cleavage of SiHCl₃* into SiHCl₂* + Cl* on a CoSi₂(111) slab terminated by Si and pre-covered by 6.3 CH₂CHCH₂ per nm², in-plane cell area 1.12 nm²; r²SCAN+rVV10//rev-vdW-DF2 (remark: the same calculation in rev-vdW-DF2 missed its lab check on clean surfaces' barriers; the surface itself rearranges; the layer rearranges into a higher form than its reference, and a lower one may exist; an adsorbed state may be short-lived; the search may have missed a lower arrangement of the layer; the barrier may be too low, as DFT didn't follow the whole path); reverse activation barrier from the separately adsorbed products 2.17 eV
bond-breaking step CH₃CH₂I* → CH₃CHI* + H* on iodine-precovered rhodium (111), 5.0 I nm⁻², in-plane cell area 1.01 nm²; RPBE//rev-vdW-DF2; reverse activation barrier from the separately adsorbed products 0.62 eV; energy of the transition state relative to the gas-phase reactant 2.07 eV